Computed values

Crystal & Space group & System & experiment & Theory & Result \\
\hline
magnesium hafnium molybdenum oxide (Mg16Hf7MoO32) & C2/m, monoclinic & - & - & DFT-r2SCAN & ρ 5.25 g/cm^3; ΔE vs. competing phases 104 meV per atom; cohesive energy Ec 6.15 eV atom⁻¹ \\
thallium barium telluride (Tl2BaTe2) & R-3m, rhombohedral & - & - & optB86b-vdW & ρ 6.93 g/cm^3; ΔE vs. competing phases 19 meV per atom \\
hexagonal La2O3 & - & - & density 6.51 g/cm³ (hexagonal, X-ray), cohesive energy 7.052 eV per atom (heats of formation) & DFT-r2SCAN & ρ 6.58 g/cm^3; ΔE vs. competing phases -446 meV per atom; cohesive energy Ec 6.96 eV atom⁻¹ \\
Zn3In2Se6 & Cm & - & - & r2SCAN+rVV10 & ρ 5.38 g/cm^3; ΔE vs. competing phases 16 meV per atom; cohesive energy Ec 3.15 eV atom⁻¹ \\
defect chalcopyrite CdIn2Te4 & - & - & density 5.9 g/cm³ (defect chalcopyrite) & r2SCAN+rVV10 & ρ 5.73 g/cm^3; ΔE vs. competing phases -18 meV per atom; cohesive energy Ec 2.85 eV atom⁻¹ \\
Cu2 Ge1 Hg1 S1 Se3 & Cm, monoclinic & - & - & DFT-r2SCAN & ρ 6.22 g/cm^3; ΔE vs. competing phases 11 meV per atom; cohesive energy Ec 3.15 eV atom⁻¹ \\
In3Se2S2 & C2/m & - & - & DFT-r2SCAN & ρ 5.60 g/cm^3; ΔE vs. competing phases 54 meV per atom; cohesive energy Ec 3.26 eV atom⁻¹; N(EF) 0.17 per eV per atom \\
mercury cadmium vanadium oxide (Hg12Cd11VO24) & C2/m, monoclinic & - & - & DFT-r2SCAN & ρ 8.76 g/cm^3; ΔE vs. competing phases 55 meV per atom; cohesive energy Ec 2.79 eV atom⁻¹; N(EF) 0.05 per eV per atom \\
Mn1 O32 Se8 Te7 & P1, triclinic & - & - & DFT-r2SCAN & ρ 4.72 g/cm^3; ΔE vs. competing phases 25 meV per atom; cohesive energy Ec 3.65 eV atom⁻¹ \\
monoclinic Li2CO3 & - & - & density 2.111 g/cm³ (given as specific gravity) & DFT-r2SCAN & ρ 2.11 g/cm^3; ΔE vs. competing phases -231 meV per atom; cohesive energy Ec 5.22 eV atom⁻¹ \\
intermetallic Ni3Pt4Ga & I4/mmm, tetragonal & - & - & DFT-r2SCAN & ρ 15.85 g/cm^3; ΔE vs. competing phases 5 meV per atom; cohesive energy Ec 5.23 eV atom⁻¹; N(EF) 0.73 per eV per atom \\
As1 Bi1 Se2 Te1 & R3m, rhombohedral & - & - & rev-vdW-DF2 & ρ 6.83 g/cm^3; ΔE vs. competing phases 5 meV per atom \\
Ba16 Hf15 O48 Si1 & Fm-3m, cubic & spin-paired calculation & - & DFT-HSE06 & ρ 8.24 g/cm^3 \\
intermetallic TmBi & Fm-3m, cubic & - & - & DFT-r2SCAN & ρ 10.39 g/cm^3; ΔE vs. competing phases -318 meV per atom; N(EF) 0.11 per eV per atom \\
intermetallic ScPd2 & Fddd, orthorhombic & - & - & DFT-r2SCAN & ρ 8.61 g/cm^3; ΔE vs. competing phases 53 meV per atom; cohesive energy Ec 4.93 eV atom⁻¹; N(EF) 0.43 per eV per atom \\
iron copper germanide (Fe2CuGe2) & Pmma, orthorhombic & - & - & DFT-r2SCAN & ρ 7.88 g/cm^3; ΔE vs. competing phases 52 meV per atom; cohesive energy Ec 4.19 eV atom⁻¹; N(EF) 0.28 per eV per atom \\